VSb2 (I4/mcm), -1% biaxial strain parallel to (110) | PBEsol | near-Fermi-level density of states (DOS, window half-width ≈ 0.2 eV): 0.813 states/eV per atom | strain energy per atom: 2.883 meV atom⁻¹ | avg. in-plane stress (+ = tension): -2.486 GPa
TiNb2Co (Imm2) | PBEsol | near-Fermi-level density of states (DOS, window half-width ≈ 0.2 eV): 1.158 states/eV per atom | mean carrier speed at the Fermi energy: 2.426 10⁵ m/s | spin polarisation of the electronic states near the Fermi level: 6.58 % | Voigt–Reuss–Hill shear modulus: 33.78 GPa | aggregate Young's modulus Y (VRH): 95.13 GPa | max. atomic spin moment m_s: 0.491 μ_B
MnPt2 (Immm) | r2SCAN+rVV10 (remark: not the ground state) | near-Fermi-level density of states (DOS, window half-width ≈ 0.2 eV): 0.934 states/eV per atom | mean carrier speed at the Fermi energy: 3.815 10⁵ m/s | spin polarisation of the electronic states near the Fermi level: 29.37 % | max. atomic spin moment m_s: 4.029 μ_B
BaCaPtGa (R3m) | WC | near-Fermi-level density of states (DOS, window half-width ≈ 0.2 eV): 0.916 states/eV per atom
Heusler TiCu2Al, -0.8% biaxial strain parallel to (001) | PBEsol | near-Fermi-level density of states (DOS, window half-width ≈ 0.2 eV): 0.420 states/eV per atom | mean carrier speed at the Fermi energy: 4.976 10⁵ m/s | strain energy per atom: 0.495 meV atom⁻¹ | avg. in-plane stress (+ = tension): -0.903 GPa
NiAs-type PtSn, +1.6% biaxial strain parallel to (11-20) | PBEsol | near-Fermi-level density of states (DOS, window half-width ≈ 0.2 eV): 0.381 states/eV per atom | mean carrier speed at the Fermi energy: 9.356 10⁵ m/s | strain energy per atom: 5.980 meV atom⁻¹ | avg. in-plane stress (+ = tension): 2.904 GPa
HfPt3B (Pm-3m), constrained to the HfRh3B lattice | MS2 | near-Fermi-level density of states (DOS, window half-width ≈ 0.2 eV): 0.715 states/eV per atom
BaZn2GeSi (I4mm) | r2SCAN | near-Fermi-level density of states (DOS, window half-width ≈ 0.2 eV): 0.175 states/eV per atom
WTa2Mo3 (Cmm2) | r2SCAN | near-Fermi-level density of states (DOS, window half-width ≈ 0.2 eV): 0.530 states/eV per atom | orientationally averaged unscreened plasma frequency: 6.606 eV | direction-averaged ρλ: 8.986 10⁻¹⁶ Ω m²
PdSe2F (C222_1) | r2SCAN+rVV10 | near-Fermi-level density of states (DOS, window half-width ≈ 0.2 eV): 0.487 states/eV per atom
TiNbMoZn (P4mm) | rVV10 | near-Fermi-level density of states (DOS, window half-width ≈ 0.2 eV): 0.902 states/eV per atom | mean carrier speed at the Fermi energy: 2.716 10⁵ m/s
BaCaCu2Si2 (P-3m1) | LDA | near-Fermi-level density of states (DOS, window half-width ≈ 0.2 eV): 0.685 states/eV per atom
Ti4InC2Se (P-6m2) | HSE06 | near-Fermi-level density of states (DOS, window half-width ≈ 0.2 eV): 0.195 states/eV per atom
ZrCuGe (P4/nmm) | BLYP | near-Fermi-level density of states (DOS, window half-width ≈ 0.2 eV): 0.407 states/eV per atom
La2AuSb (P4/mmm) | vdW-DF3-opt1 | near-Fermi-level density of states (DOS, window half-width ≈ 0.2 eV): 1.025 states/eV per atom | mean carrier speed at the Fermi energy: 2.869 10⁵ m/s
HfVGe4 (C2/m) | r2SCAN+SOC | near-Fermi-level density of states (DOS, window half-width ≈ 0.2 eV): 0.464 states/eV per atom